{"formula": "LiCeMgHg", "sg": "F-43m", "xc": "DFT (r2SCAN)", "calculated density [g/cm3]": 6.39, "E_coh per atom [eV per atom]": 2.12, "total density of states (TDOS) at E_F [per eV per atom]": 1.74}
{"formula": "ScAlAs2", "sg": "I-42d", "xc": "r²SCANh", "E_f [eV per atom]": -0.83}
{"formula": "MgFeInS4", "sg": "P3m1", "xc": "DFT (r2SCAN)", "site magnetic moment (max.) [μ_B]": 3.49, "spontaneous magnetization [T]": 0.00, "energy change from FM to the most stable non-FM ordering [meV per magnetic atom]": -297}
{"formula": "rock-salt LaSe", "sg": "Fm-3m", "case": "(100) surface", "xc": "DFT-PBE", "E_vac − E_F [eV]": 2.48}
{"formula": "BaCu2P2", "sg": "I4/mmm", "xc": "DFT (r2SCAN)", "calculated band-gap energy [eV]": 0.00}
{"formula": "GdMgPd2", "sg": "Fm-3m", "xc": "DFT (r2SCAN)", "volume [Å3/atom]": 19.3}
{"formula": "sodium tetratungstate", "sg": "I-4m2", "xc": "r²SCAN+rVV10", "calculated density [g/cm3]": 6.38, "E_coh per atom [eV per atom]": 6.15}
{"formula": "lead zinc tungstate", "sg": "Cm", "xc": "r²SCAN, static, by perturbation theory", "static powder SHG coefficient [pm/V]": 4.13, "largest static nonlinear optical coefficient d for parallel polarisations [pm/V]": 5.50}